First-principles data

CoPSe (Pbca) by HSE06 => E_form -0.50 eV/atom
In₄AgAu₇Bi₂Sb₂ (Cm) by PET-OMAD-S (machine-learned potential) => E_form -0.10 eV/atom
Cs₂CdGeS₂O₂ (C2) by PBEsol+D3(BJ) (remark: doubtful: it includes the strain energy of another functional's geometry) => E_form -1.31 eV/atom
ordered BeZn₀.₇₅Cd₀.₂₅S₀.₅Te₁.₅ (Fmm2) by HSE06 => E_form -0.57 eV/atom
AgZnAsO₄ (I4̄) by r2SCAN => E_form -1.22 eV/atom
ζ-Fe2N-type CV₂ by PET-OMAD-S (machine-learned potential) => E_form -0.55 eV/atom; vs measured: CV2 (phase not stated): formation enthalpy -147.5 kJ/mol (298 K)
Ta₂Co₂Al (P4/mbm) by r2SCAN => E_form -0.24 eV/atom
YNiAs (Cmcm) by SevenNet-l3i5 (machine-learned potential) => E_form -1.08 eV/atom
Ti₃Fe₂Ru₄Si₃ (Imm2) by r2SCAN => E_form -0.79 eV/atom
SrPtPoO6 (P312) by r²SCAN+D3(BJ) => E_form -1.39 eV/atom
NbWS₂Se₂ (C2/m), 2D sheet, 1 ML by optB88-vdW (remark: doubtful: it includes the strain energy of another functional's geometry) => E_form -0.84 eV/atom
Ga4BAs3Sb2 (R3m) by MACE-MPA-0 (machine-learned potential) => E_form -0.10 eV/atom
K₂HfHF₅ (Amm2) by HSE06 (remark: doubtful: it includes the strain energy of another functional's geometry) => E_form -3.00 eV/atom
Ni₄Cu₃Al₇ (Amm2) by PBEsol => E_form -0.49 eV/atom
YPdAu₄ (R3m) by MACE-MPA-0 (machine-learned potential) => E_form -0.53 eV/atom
ordered Rb₀.₅K₀.₅AgTe (P3̄m1) by r²SCAN+D4 (remark: doubtful: it includes the strain energy of another functional's geometry) => E_form -0.74 eV/atom
Sb₂STe₂ (R3̄m) by LDA => E_form -0.21 eV/atom
IrRh₂Ni₂Al₅ (R3m) by OFR2 (remark: doubtful: it includes the strain energy of another functional's geometry) => E_form -0.87 eV/atom
FrZnBi (P6̄m2) by r2SCAN => E_form -0.34 eV/atom
Sr₃Ni (P6₃22) by r2SCAN => E_form 0.04 eV/atom
PdCu5Zn6 (Cmmm) by r²SCAN+D3(BJ) => E_form -0.18 eV/atom
HfPt7 (I4/mmm) by vdW-DF3-opt2 (remark: doubtful: it includes the strain energy of another functional's geometry) => E_form -0.57 eV/atom
Sc₂RuNi (Fm3̄m) by PBEsol => E_form -0.55 eV/atom
Ru₃NiAl₆ (Amm2) by HSE06 (remark: doubtful: it includes the strain energy of another functional's geometry) => E_form -0.80 eV/atom
ordered Mg₀.₅Zn₀.₅In₂O₄ (R3m) by SCAN+rVV10 (remark: doubtful: it includes the strain energy of another functional's geometry) => E_form -2.01 eV/atom
TaSn₂PtSe₈ (Pm) by r²SCAN+rVV10 (remark: doubtful: it includes the strain energy of another functional's geometry) => E_form -0.53 eV/atom
K₂ZrF₆ (C2/c) by PBEsol => E_form -3.43 eV/atom
ordered Ge₀.₅Si₀.₅O₂ (P4̄2₁m) by revTPSS (remark: doubtful: it includes the strain energy of another functional's geometry) => E_form -2.19 eV/atom
ordered In₀.₂₅Ga₀.₅Al₀.₂₅P (P3m1) by BLYP+D3(BJ) (remark: doubtful: it includes the strain energy of another functional's geometry) => E_form -0.44 eV/atom
V₃MnRe₂Co₃Pt₃ (P1̄) by PBEsol (remark: doubtful: it relaxed to a cell whose proportions differ from the given one's by over 8%) => E_form -0.28 eV/atom
Zr4Co (Ibam) by N12 (remark: doubtful: it includes the strain energy of another functional's geometry) => E_form -0.11 eV/atom
HfZrTiNi4P4 (Pm) by PBEsol => E_form -1.06 eV/atom